Simulation summary

## rhombohedral C<sub>3</sub>H<sub>12</sub>AlN in R3m, No. 160
revPBE0 results
calculated VBM–CBM gap: 7.6 eV

## tetragonal Ag2 La1 Y3 in P4/mmm, No. 123, +1.2% [110] uniaxial strain
HSE06 hybrid DFT results
calculated VBM–CBM gap: 0.0 eV

## MoCo in Pmma
r2SCAN meta-GGA results
calculated VBM–CBM gap: 0.0 eV

## Zn3SbI3 in Pm
PBEsol+SOC results
calculated VBM–CBM gap: 0.9 eV

## SiSn in F-43m, -0.75% biaxial strain in the (111) plane
DFT (PBEsol) results
calculated VBM–CBM gap: 0.4 eV

## rhombohedral C3 Mo2 N1 Ti2 in R-3m, No. 166, at the lattice parameters of Ti<sub>2</sub>Cr<sub>2</sub>C<sub>3</sub>N
WC results
calculated VBM–CBM gap: 0.0 eV

## trigonal Ba1 Ge1 Ir1 O6 in P312, No. 149, -1% isotropic strain within the (0001) plane
HSE06 hybrid DFT results
remark: doubtful
calculated VBM–CBM gap: 1.1 eV

## monoclinic Br4 Cr1 Li2 in C2/m, No. 12, +0.8% isotropic strain within the (010) plane
HSE06 hybrid DFT results
calculated VBM–CBM gap: 3.0 eV